[r²SCAN+U] iron phosphate (FePO4) [Pc]: calculated min. direct gap = 3.19 eV
[r²SCAN+rVV10] CaPRbSe4 [P21/m]: electron effective mass for density of states calculations = 0.70 mₑ, effective conduction band density of states (300 K) = 1.5e+19 per cm³, energy of the next conduction band above the lowest one = 0.29 eV, hole effective mass m_p* = 1.3 mₑ, valence band DOS mass = 2.8 mₑ, effective density of states in the valence band at 300 K = 1.2e+20 per cm³